Calculations on the reaction Si-O + H2O → Si-OH + H-O of one molecule with one Si-O bond in a-SiO2 after densification (for one representative 1.63 Å Si–O bond, attacked Si coordinated by 4 O, leaving O by 2 Si, Si–O–Si angle 131°) with r2SCAN on r2SCAN+rVV10 geometries (remark: barely checked against measurements; the glass is a bond-switching model; probably about 0.2 eV too low, to judge by coupled cluster on molecules; the attacked bond doesn't fully break) yield a transition-state energy (relative to the free gas and the empty glass) of 1.83 eV. With r2SCAN+rVV10, we obtain for the reaction [C4H9S]* + Ru(C6H6)(chd) → [C4H9S]Ru(C6H6)* + chd (Ru(C6H6)(chd) = (benzene)(1,3-cyclohexadiene)ruthenium) at a full inhibitor layer of butanethiol (bound by BuSH → C4H9S* + ½ H2; 5.6 per nm²) on bare TiN(100) (1.78 nm² cell) (remark: not checked against measurements; from a constrained structure, not a true saddle; its electronic state is in doubt; the reference layer relaxed to a lower form) a transition-state energy (relative to the separated reactants) of 5.18 eV and an activation barrier (from the adsorbed state) of 5.65 eV. Calculations on the reaction Ru(tmm)(CO)3 → C7H5O3Ru* + H* (by C-H scission; Ru(tmm)(CO)3 = tricarbonyl(trimethylenemethane)ruthenium) at a full inhibitor layer of 1-hexyne (bound by BuCCH → C6H9* + ½ H2; 6.3 per nm²) on clean (0001) facet of Ru (1.57 nm² supercell) with r2SCAN+rVV10 (remark: not checked against measurements; a structure isn't fully relaxed; from a constrained structure, not a true saddle) yield a transition-state energy (relative to the separated reactants) of 7.88 eV, an activation barrier (from the adsorbed state) of 8.26 eV and a shift of the transition-state energy by the inhibitor (inhibited less uninhibited surface, each at its best site) of 11.51 eV. With r2SCAN on r2SCAN+rVV10 geometries, we obtain for the reaction Si-Si + H2O → Si-OH + H-Si of one molecule with one Si-Si bond in hydrogenated amorphous silicon, with 10% H (modelled as H12Si108) (at one 2.37 Å bond picked as typical, with the attacked Si bonded to 4 Si, and the leaving Si to 4 Si at angles of 90°, 96° and 116° to the bond) (remark: barely checked against measurements; a learned potential made the glass; some cells of the glass have a lower form; probably about 0.2 eV too low, to judge by coupled cluster on molecules; the highest of 2 saddles; a higher saddle may lie on the way) a transition-state energy (relative to the free gas and the empty glass) of 2.88 eV. Calculations on the reaction Mo(NMe2)4 → MoC8H24N4* (in which the surface's N-Si bond parts; Mo(NMe2)4 = tetrakis(dimethylamido)molybdenum) on amorphous Si3N4 with 4.3 NH2 and 4.3 NH per 100 Å² of surface (1.16 nm² supercell) with HSE06-D3(BJ)//r2SCAN+rVV10 (remark: r2SCAN+rVV10 missed its lab check on barriers; a structure isn't fully relaxed; its edge-sharing tetrahedra may be unusually reactive; one patch of a glass that a learned potential made; the slab has a lower form) yield a transition-state energy (relative to the separated reactants) of 0.59 eV. With r2SCAN+rVV10, we obtain for the reaction Si-OH + H2O → Si-OH + H2O of one molecule with one Si-OH bond in amorphous SiO2 with one OH group per six Si atoms (Si36O75H6 model) (reaction at Si in 4-fold O coordination, cleaving a representative 1.62 Å bond to O that links 1 H and 1 Si at an angle of 118°) (remark: barely checked against measurements; the glass is a bond-switching model; probably about 0.2 eV too low, to judge by coupled cluster on molecules; the highest of 2 saddles) a transition-state energy (relative to the free gas and the empty glass) of 0.90 eV and an activation barrier (from the molecule's lowest state beside the bond) of 1.47 eV. With rev-vdW-DF2//r2SCAN+rVV10, we obtain for the reaction HfCp(NMe2)3 → Hf(C5H5)(NMe2)2* + NMe2* (HfCp(NMe2)3 = (cyclopentadienyl)tris(dimethylamido)hafnium) at a full inhibitor layer of acetylacetone (enol) (bound by Hacac → C5H7O2* + ½ H2; 2.7 per nm²) on bare W(110) (1.48 nm² cell) (remark: not checked against measurements; from a constrained structure, not a true saddle) a transition-state energy (relative to the separated reactants) of 5.53 eV, an activation barrier (from the adsorbed state) of 6.22 eV and a shift of the transition-state energy by the inhibitor (inhibited less uninhibited surface, each at its best site) of 7.91 eV. With r2SCAN+rVV10, we obtain for the reaction O-H* + Hf(OtBu)4 → O-Hf(OtBu)3* + tBuOH (Hf(OtBu)4 = tetrakis(tert-butoxo)hafnium) at a full inhibitor layer of bis(dimethylamino)dimethylsilane (bound by SiMe2(NMe2)2 + H* → SiC4H12N* + C2H7N; 1.7 per nm²), less one molecule per cell, on amorphous HfO2 surface with an OH density of 6.7 nm⁻² (1.19 nm² supercell) (remark: not checked against measurements; one patch of a glass that a learned potential made) a transition-state energy (relative to the separated reactants) of -1.04 eV, a shift of the transition-state energy by the inhibitor (inhibited less uninhibited surface, each at its best site) of 1.04 eV, a reaction energy (from the separated reactants to the adsorbed products) of -1.42 eV and a reaction energy (from the separated reactants to the separated products) of -1.03 eV. Calculations on the reaction Si-O + HF → Si-F + H-O of one molecule with one Si-O bond in Si4O5N2 in non-crystalline form (scissile bond of 1.64 Å chosen to give a low-energy transition structure, attacked Si center bearing 3 O and 1 N, departing O 2-fold coordinated by Si with a bond angle of 125°) with r2SCAN+rVV10 (remark: barely checked against measurements; a learned potential made the glass; probably about 0.2 eV too low, to judge by coupled cluster on molecules; the attacked bond doesn't fully break) yield a transition-state energy (relative to the free gas and the empty glass) of 0.22 eV and an activation barrier (from the molecule's lowest state beside the bond) of 0.56 eV. With r2SCAN on r2SCAN+rVV10 geometries, we obtain for the reaction Si-O + NH3 → Si-NH2 + H-O of one molecule with one Si-O bond in OSG (SiCOH) with two methyl groups per three Si atoms (modeled as Si27C18O45H54) (single reaction site picked for a low TS: breaking bond 1.63 Å, first shell of attacked Si 4 O, first shell of leaving O 2 Si, angle at leaving atom 126°) (remark: barely checked against measurements; the glass is a bond-switching model; probably about 0.2 eV too low, to judge by coupled cluster on molecules) a transition-state energy (relative to the free gas and the empty glass) of 1.13 eV and an activation barrier (from the molecule's lowest state beside the bond) of 1.34 eV. Calculations on the reaction HfCl4 → HfCl3* + Cl* at a full inhibitor layer of butylphosphonic acid (bound by BuPO3H2 → PC4H10O3* + ½ H2; 5.9 per nm²), less one molecule per cell, on clean (110) facet of Mo (1.54 nm² supercell) with r2SCAN+rVV10 (remark: not checked against measurements; a lower path may exist; an unconfirmed saddle; the reference layer relaxed to a lower form; the top may be a constrained point on the way into the layer) yield a transition-state energy (relative to the separated reactants) of 1.23 eV, an activation barrier (from the adsorbed state) of 1.63 eV and a shift of the transition-state energy by the inhibitor (inhibited less uninhibited surface, each at its best site) of 4.41 eV. Calculations on the reaction Si-CH3 + H2 → Si-H + CH4 of one molecule with one Si-CH3 bond in organosilicate glass (SiCOH) with one methyl group to each Si (modelled as Si22C22O33H66) (at one 1.84 Å bond picked as typical, with the attacked Si bonded to 3 O and 1 C, and the leaving C to 3 H and 1 Si at angles of 110°, 111° and 113° to the bond) with PBE0-D3(BJ) on r2SCAN+rVV10 geometries (remark: barely checked against measurements; the glass is a bond-switching model; other bonds change too; probably about 0.2 eV too low, to judge by coupled cluster on molecules) yield a transition-state energy (relative to the free gas and the empty glass) of 3.08 eV and an activation barrier (from the molecule's lowest state beside the bond) of 3.11 eV.